Computed values

r2SCAN predicts that Rb2KInF6 (rubidium potassium indium fluoride) (I4/m, tetragonal) has a splitting of the top two valence bands of 0.00 eV. r²SCAN shifted to the HSE06 gap gives Rb2LaSmO4 (P2/m) a n(0) of 1.85, an ε_inf of 3.42, a n at 589 nm of 1.88, a static electronic birefringence of 0.080, a birefringence at a wavelength of 589 nm of 0.086 and an Abbe coefficient of 37. r²SCAN+U predicts that Na2Mn(AsO4)(CO3) (P21/m) has a total magnetic moment per atom of 0.33 μ_B/atom. r2SCAN predicts that Sc2Ir4AlSi3 (scandium iridium aluminum silicide) (P-4m2, tetragonal) has a real part of the dielectric function at 633 nm of 2.5 and an imaginary part of the relative permittivity at 633 nm of 16.